Calculated properties

crystal	symmetry	case	method	remark	result
interstitially incorporated Ir in amorphous MgSiO3	-	charge +1, mean over cells	r2SCAN meta-GGA	a learned potential made the glass	Bader charge on the iridium (Ir) atom at the migration transition state 0.45 e; net spin moment at the migration saddle point 2 μB; nearest-neighbor distance of Ir at the transition state of migration 1.97 Å; strain energy of the glass at the transition state of migration 1.61 eV
Ir3Ta	Pm-3m	L12 structure	r2SCAN meta-GGA	-	q_Bader(Ir) on the Ir site with 8 Ir and 4 Ta nearest neighbours -0.59 e; Ta Bader charge in its TaIr_12 coordination unit 1.78 e
O-covered Ir(111) (0.25 ML, fcc sites, 2×2)	-	surface Ir atom (bonded to 9 Ir, and to Cl and W of the adsorbate; 1.2 Å below the adsorbate-free surface's top heavy atom) beside reacted WOCl4 (split into Cl3OW (on Ir and O) and Cl (on Ir)), coverage 0.98 per nm²	r²SCAN on r²SCAN+rVV10 geometries	other products may be lower	Bader effective charge of iridium in the ground state -0.05 e; Ir Bader charge (core-hole state, incl. hole charge) -0.19 e
TaSi2	P6222, No. 180	Ir substituting for Si (Ir_Si)	r2SCAN meta-GGA	-	net Bader charge of iridium -1.43 e; μ(Ir) 0 μB; relaxation volume 5.1 Å^3; shortest Ir-Si interatomic distance 2.50 Å; shortest Ir-Ta interatomic distance 2.68 Å
HfN	Fm-3m	Ir on Hf's site	r2SCAN meta-GGA	-	net Bader charge of iridium -0.27 e; μ(Ir) 0 μB; relaxation volume 6.1 Å^3; shortest Ir-N interatomic distance 2.03 Å; shortest Ir-Hf interatomic distance 2.52 Å